First-principles data

According to r2SCAN, Y2Mg3Au4 (P-3m1) has a formation enthalpy of -0.70 eV per atom. At the r2SCAN+rVV10 level, Ba8Sb5I (I-4) shows a formation enthalpy of -1.45 eV per atom. According to r2SCAN+rVV10, francium cerium cadmium selenide (FrCeCdSe3) (Cmcm) has a formation enthalpy of -1.59 eV per atom. According to r2SCAN, lanthanum ruthenium platinum germanide (La2Ru3PtGe4) (P-4m2) has a formation enthalpy of -0.80 eV per atom. According to r2SCAN, Cu2Ga2TeSe3 (C2) has a formation enthalpy of -0.50 eV per atom. According to r2SCAN, zirconium nickel silicide (Zr3Ni6Si2) (Im-3m) has a formation enthalpy of -0.70 eV per atom. According to r2SCAN, Pd3Pt2Zn (Cmmm) has a formation enthalpy of -0.26 eV per atom. According to r2SCAN, the La-Mg-Pd compound La2MgPd (P4/mmm) has a formation enthalpy of -0.43 eV per atom. At the r2SCAN level, lead bismuth manganese oxide (PbBiMnO6) (P-31c) shows a formation enthalpy of -1.27 eV per atom. According to r2SCAN, antiperovskite tetrairon nitride has a formation enthalpy of -0.06 eV per atom. Experiment gives it a formation enthalpy of -2.6 kcal/mol (γ' face-centred cubic). At the r2SCAN level, AlSb2O6 (P321) shows a formation enthalpy of -1.93 eV per atom. According to r2SCAN, the Cr-Ga compound Cr5Ga (Cmmm) has a formation enthalpy of -0.05 eV per atom. According to r2SCAN, barium iridium tin germanide (BaIrSn2Ge) (I4mm) has a formation enthalpy of -0.58 eV per atom. At the r2SCAN level, mercury manganese gallium sulfide (HgMnGa4S8) (P-4) shows a formation enthalpy of -0.80 eV per atom. At the r2SCAN level, lithium actinium zirconium nitride (LiAcZr2N4) (Cmcm) shows a formation enthalpy of -1.64 eV per atom. At the r2SCAN level, Y2Co5Cu5 (Pmmm) shows a formation enthalpy of -0.09 eV per atom. According to r2SCAN, francium sodium aluminum fluoride (Fr2NaAlF6) (R-3m) has a formation enthalpy of -3.39 eV per atom. At the r2SCAN+U level, V2(PO4)3 (P-1) shows a formation enthalpy of -2.41 eV per atom. According to r2SCAN, the Nb-W-Mo compound NbW4Mo (C2/m) has a formation enthalpy of -0.05 eV per atom. At the r2SCAN level, RbKGa2F8 (I-4) shows a formation enthalpy of -2.96 eV per atom. At the r2SCAN level, cesium sodium silver fluoride (CsNa4Ag3F12) (Im-3) shows a formation enthalpy of -2.17 eV per atom. At the r2SCAN+rVV10 level, C12H6MnN2O4 (C2/c) shows a formation enthalpy of -0.36 eV per atom. According to r2SCAN+rVV10, cesium calcium copper bromide (CsCaCuBr4) (P21/m) has a formation enthalpy of -1.68 eV per atom. At the r2SCAN level, RbK3(SeO3)2 (P-3) shows a formation enthalpy of -1.60 eV per atom.